wurtzite AlN with Sn replacing Al at the 180° domain wall on (11-20), armchair IDB, charge state q = +1, defect coverage of 1 per 107 Å² of domain wall by PBEsol on r²SCAN+rVV10 geometries (remark: not checked against measurements; uncorrected for its images' field, which can attract the wall) => binding energy to the wall (positive if they attract) -0.003 eV, size of its energy difference between the two domains 0.000 eV
Sc_Ga–O_N pair at the 180° (10-10) domain wall in wurtzite GaN, zigzag polarity-inversion boundary IDB*, defect charge +1, crystal coordinates (0.333, 0.667, 0) and (-0.333, 0.333, 0) on the nonpolar parent's axes, one defect per 99 Å² of interface by r²SCAN+rVV10 (remark: not checked against measurements; uncorrected for its images' field, which can attract the wall) => binding energy to the wall (positive if they attract) 0.286 eV, size of its energy difference between the two domains 0.000 eV
vacancy of O at the head-to-tail 90° domain wall on (101) in tetragonal PbTiO3, defect at (0.5, 0.5, 0) in the nonpolar prototype cell, charge +2, areal density on the wall of 1 per 89 Å² by LDA on r²SCAN+rVV10 geometries (remark: not checked against measurements; the periodic cell distorts the wall's potential step; uncorrected for its images' field, which can attract the wall) => binding energy to the wall (positive if they attract) 0.092 eV, size of its energy difference between the two domains 0.407 eV
wurtzite GaN with Mg replacing Ga at the 180° domain wall on (10-10), inversion domain boundary of zigzag IDB* type, charge state -1, wall area per defect 197 Å² by r²SCAN+rVV10 (remark: not checked against measurements; uncorrected for its images' field, which can attract the wall) => binding energy to the wall (positive if they attract) 0.101 eV, size of its energy difference between the two domains 0.000 eV
Y dopant on the Hf site at the 180° (100) domain wall in orthorhombic Pca2_1 Hf0.5Zr0.5O2, with the tetragonal pattern reversed and the polar layers in register, cations ordered in planes that alternate along c, charge -1, defect at (0, 0, 0) of the non-polar parent's cell, one defect per 51 Å² of wall by r²SCAN+rVV10 (remark: not checked against measurements; uncorrected for its images' field, which can attract the wall) => binding energy to the wall (positive if they attract) 0.113 eV, size of its energy difference between the two domains 0.004 eV
vacancy on the O sublattice at the 180° ferroelectric domain wall on (110) in polar orthorhombic (Pca2₁) Hf0.5Zr0.5O2, with the tetragonal pattern reversed and the polar layers in register, cations ordered in planes that alternate along c, charge +2, defect at (0.25, 0.75, 0.25) of the non-polar parent's cell, 3-fold O site, one defect per 74 Å² of wall by r²SCAN on r²SCAN+rVV10 geometries (remark: not checked against measurements; uncorrected for its images' field, which can attract the wall) => binding energy to the wall (positive if they attract) 0.851 eV, size of its energy difference between the two domains 0.000 eV
tetragonal PbTiO3 with Nb replacing Ti at the 180° domain wall on (100), a and b fixed to the SrTiO3 lattice, q = +1, defect site (0.5, 0.5, 0.5) in the paraelectric reference cell, 65 Å² of wall per defect by r²SCAN+rVV10 (remark: not checked against measurements; uncorrected for its images' field, which can attract the wall) => binding energy to the wall (positive if they attract) 0.029 eV, size of its energy difference between the two domains 0.000 eV
wurtzite AlN with Ti replacing Al at the 180° domain wall on (21-30), stepped IDB* (a kink each 2½ cells), propagating through movement of those kinks, net defect charge +1, one defect in each 82 Å² of wall by PBEsol on r²SCAN+rVV10 geometries (remark: not checked against measurements; uncorrected for its images' field, which can attract the wall) => binding energy to the wall (positive if they attract) 0.095 eV, size of its energy difference between the two domains 0.001 eV
Al_Hf + V_O complex at the (010)-plane 180° domain wall in Pca2₁ orthorhombic Hf0.5Zr0.5O2, tetragonal pattern preserved, polar layers aligned, layered cation ordering along c, charge state +1, defect at (0, 0, 0) and (-0.25, -0.25, -0.25) in the nonpolar parent cell, 3-fold coordinated O site, one defect per 53 Å² of wall area by HSE06 on r²SCAN+rVV10 geometries (remark: not checked against measurements; the defect partly reverses its neighbours; the wall slides freely from some places; uncorrected for its images' field, which can attract the wall) => binding energy to the wall (positive if they attract) 0.810 eV
yttrium on the hafnium sublattice at the 90-degree head-to-tail (011) domain wall in Pca21-phase HfO2, b↔c twin, operation (a,c,b), charge state -1, defect at (0, 0, 0) in the nonpolar parent cell, one defect per 74 Å² of domain wall by r²SCAN+rVV10 (remark: not checked against measurements; the periodic cell distorts the wall's potential step; uncorrected for its images' field, which can attract the wall) => binding energy to the wall (positive if they attract) 0.041 eV, size of its energy difference between the two domains 0.001 eV
Sr_Hf + V_O complex at the (010)-plane 180° domain wall in Pca2₁ orthorhombic HfO2, tetragonal distortion in antiphase across a Pbca-like boundary, polar layers not offset, net charge 0, pair at nonpolar parent coordinates (0, 0, 0) and (0.25, -0.25, 0.25), O site of coordination number 3, 53 Å² of boundary per pair by HSE06 on r²SCAN+rVV10 geometries (remark: not checked against measurements) => binding energy to the wall (positive if they attract) 0.114 eV, size of its energy difference between the two domains 0.001 eV
Si dopant on the Hf site at the 180° (110) domain wall in orthorhombic Pca2_1 HfO2, with the tetragonal pattern reversed and the polar layers in register, charge 0, defect at (0, 0, 0) of the non-polar parent's cell, one defect per 73 Å² of wall by PBEsol on r²SCAN+rVV10 geometries (remark: not checked against measurements; the wall is held partway through a step, so it depends on the defects' spacing) => binding energy to the wall (positive if they attract) 0.345 eV
Mg dopant on the Hf site at the 180° (010) domain wall in orthorhombic Pca2_1 Hf0.5Zr0.5O2, tetragonal pattern preserved, polar layers aligned, layered cation ordering alternating along c, charge state -2, defect at (0, 0, 0) in the nonpolar parent cell, one defect per 53 Å² of wall area by r²SCAN on r²SCAN+rVV10 geometries (remark: not checked against measurements; the wall slides freely from some places; uncorrected for its images' field, which can attract the wall) => binding energy to the wall (positive if they attract) 0.026 eV
gadolinium on the hafnium sublattice at the 90-degree head-to-tail (011) domain wall in Pca21-phase HfO2, b↔c twin, operation (a,c,b), charge state -1, defect at (0, 0, 0) in the nonpolar parent cell, one defect per 74 Å² of domain wall by r²SCAN+rVV10 (remark: not checked against measurements; the periodic cell distorts the wall's potential step; the wall slides freely from some places; uncorrected for its images' field, which can attract the wall) => binding energy to the wall (positive if they attract) 0.049 eV
La dopant on the Hf site at the 180° (010) domain wall in orthorhombic Pca2_1 HfO2, tetragonal order parameter of equal sign on both sides, polar layers in registry, charge q = -1, defect at (0, 0, 0) referred to the nonpolar parent cell, 53 Å² of wall per defect by r²SCAN on r²SCAN+rVV10 geometries (remark: not checked against measurements; uncorrected for its images' field, which can attract the wall) => binding energy to the wall (positive if they attract) 0.244 eV, size of its energy difference between the two domains 0.001 eV
Fe in place of Ti paired with a vacancy of O at the head-to-tail 90° domain wall on (101) in tetragonal PbTiO3, charge +1, defect at (0.5, 0.5, 0.5) and (0.5, 0, 0.5) of the non-polar parent's cell, one defect per 89 Å² of wall by PBEsol on r²SCAN+rVV10 geometries (remark: not checked against measurements; the periodic cell distorts the wall's potential step; uncorrected for its images' field, which can attract the wall) => binding energy to the wall (positive if they attract) 0.257 eV, size of its energy difference between the two domains 0.007 eV
Ta dopant on the Zr site at the 180° (010) domain wall in orthorhombic Pca2_1 ZrO2, sign-flipped tetragonal distortion, zero polar-layer shift, Pbca-like at the wall, q = +1, defect at x = 0, y = 0, z = 0 of the nonpolar parent cell, areal density 1/(54 Å²) on the wall by LDA on r²SCAN+rVV10 geometries (remark: not checked against measurements; uncorrected for its images' field, which can attract the wall) => binding energy to the wall (positive if they attract) -0.005 eV, size of its energy difference between the two domains 0.001 eV
wurtzite ZnO with La replacing Zn at the 180° domain wall on (21-30), stepped IDB* (a kink each 2½ cells), propagating through movement of those kinks, net defect charge +1, one defect in each 89 Å² of wall by HSE06 on r²SCAN+rVV10 geometries (remark: not checked against measurements; uncorrected for its images' field, which can attract the wall) => binding energy to the wall (positive if they attract) 0.070 eV, size of its energy difference between the two domains 0.001 eV
Mo-for-Nb substitution at a (11-20)-plane 180° domain wall in the R3c phase of LiNbO3, on the Y wall with the defect in charge state +1 at (0, 0, 0) of the paraelectric parent's rhombohedral cell, one defect every 82 Å² of wall by r²SCAN on r²SCAN+rVV10 geometries (remark: not checked against measurements; uncorrected for its images' field, which can attract the wall) => binding energy to the wall (positive if they attract) -0.020 eV, size of its energy difference between the two domains 0.001 eV
a proton bound to O at the 180° domain wall on (010) in polar orthorhombic (Pca21) Hf0.5Zr0.5O2, with the tetragonal pattern kept and the polar layers in register, cations ordered in planes that alternate along c, charge +1, defect at (0.25, 0.75, 0.25) of the non-polar parent's cell, 3-fold O site, one defect per 53 Å² of wall by r²SCAN on r²SCAN+rVV10 geometries (remark: not checked against measurements; the proton changes its anion as the wall passes; a lower form on the path isn't counted; uncorrected for its images' field, which can attract the wall) => binding energy to the wall (positive if they attract) -0.003 eV
Sc_Ga–Sc_Ga pair at the 180° (21-30) domain wall in wurtzite GaN, IDB* model, kink interval 2½ cells, step mechanism: kink motion, charge: 0, sites: (0.333, 0.667, 0) and (-0.333, 0.333, -0.5) in nonpolar parent cell coordinates, wall area per defect: 87 Å² by r²SCAN on r²SCAN+rVV10 geometries (remark: not checked against measurements) => binding energy to the wall (positive if they attract) 0.212 eV, size of its energy difference between the two domains 0.000 eV
N dopant on the O site at the 180° (110) domain wall in orthorhombic Pca2_1 HfO2, with the tetragonal pattern reversed and the polar layers in register, charge -1, defect at (0.25, 0.75, 0.25) of the non-polar parent's cell, 3-fold O site, one defect per 73 Å² of wall by PBEsol on r²SCAN+rVV10 geometries (remark: not checked against measurements; uncorrected for its images' field, which can attract the wall) => binding energy to the wall (positive if they attract) -0.002 eV, size of its energy difference between the two domains 0.001 eV
tetragonal BaTiO3 with Na replacing Ba at the 180° domain wall on (100), a and b fixed to the SrTiO3 lattice, q = -1, defect site (0, 0, 0) in the paraelectric reference cell, 65 Å² of wall per defect by LDA on r²SCAN+rVV10 geometries (remark: not checked against measurements; the defect partly reverses its neighbours; uncorrected for its images' field, which can attract the wall) => binding energy to the wall (positive if they attract) 0.000 eV, size of its energy difference between the two domains 0.000 eV
vacancy on the O sublattice at the 180° ferroelectric domain wall on (100) in polar orthorhombic (Pca2₁) HfO2, DW type: tetragonal pattern conserved with no polar-layer offset, charge: +2, defect position in nonpolar parent cell: (0.25, 0.75, 0.25), site: 3-fold O, DW area per defect: 51 Å² by HSE06 on r²SCAN+rVV10 geometries (remark: not checked against measurements; the defect changes its form as the wall passes; a layer can be half reversed, so the wall's places are only nominal; the wall slides freely from some places; the fixed cell favours places midway through a step; the wall is held partway through a step, so it depends on the defects' spacing; uncorrected for its images' field, which can attract the wall) => binding energy to the wall (positive if they attract) 0.523 eV